PtPd2Ge4 [R-3m] was studied in HISS, where its volume equals 17.2 Å³/atom. Within LAK, Ag2ZnSnS4 (AZTS) [P-42m] (P-42m ordering, 33% unlike pairs) is found to have a density of states within about 0.4 eV of the Fermi level of 0.479 states/eV per atom. La6Co2Pt [P-31m] (in the La6Co2Ni lattice) was studied in r²SCAN, where its mean distance to the nearest neighbour equals 2.762 Å and its mean distance from the Pt site to its 6 nearest neighbours equals 2.905 Å. MnPd2In [Fm-3m] (under biaxial strain of +2% in the (001) plane) was studied in SevenNet-l3i5 (machine-learned potential), where its energy relative to the unstrained cell equals -0.795 meV/atom and its mean in-plane stress, positive in tension equals -0.259 GPa.